A surface Zr atom (bonded to 6 O, and to Cl of the adsorbate; 1.4 Å below the adsorbate-free surface's top heavy atom; one of 4 alike) beside the adsorbed product of the step HfCl3* → HfCl2* + Cl* (earlier: HfCl4 dissociates at its bond to Cl) on pristine monoclinic ZrO2(-111) (θ = 0.75 nm⁻²) was studied in PBEsol ΔSCF on r²SCAN+rVV10 geometries (remark: its lab check passed, but had no case like this; the product may have lower forms; less sure for a transition metal in a compound), where its Zr 3d5/2 binding energy shift relative to the substrate peak equals 0.15 eV.